First-principles data

crystal	symmetry	system	method	remark	result
wurtzite AlN	P63mc	Ge on Al's site next to interstitial N, in its lowest form at each charge	DD-r2SCAN	not checked against measurements	(0/−2) CTL above the VBM 5.05 eV; pressure coefficient of the energy separation from the VBM up to the (0/-2) level 12 meV/GPa; d[E_C − ε(0/-2)]/dP 32 meV/GPa
WI4 adsorbed on Si-terminated t-WSi2(112)	-	-	rev-vdW-DF2	this method missed its lab check on binding energies; the surface itself rearranges; some starts fell apart, so it may be short-lived	harmonic-oscillator adsorption free energy at 10 Pa, 200 °C -2.39 eV; harmonic-oscillator adsorption free energy at 10 Pa, 300 °C -2.10 eV; harmonic-oscillator adsorption free energy at 10 Pa, 400 °C -1.81 eV
bond scission of adsorbed SiH3Cl that gives SiH3* and Cl* on molybdenum (111)	-	-	RPBE//rev-vdW-DF2	it probably has a faster way to split	E_a from the adsorbed reactant 0.09 eV; energy of the activated complex relative to the reactant in the gas phase -1.06 eV
CH3CH2CH2CH3 on Ru(10-15)	-	-	detailed balance with unit sticking on r2SCAN+rVV10//rev-vdW-DF2	the same calculation in rev-vdW-DF2 missed its lab check on binding energies	log10(k_des/s⁻¹) at 200 °C 4.9; log10(k_des/s⁻¹) at 300 °C 6.8; log10(k_des/s⁻¹) at 400 °C 8.2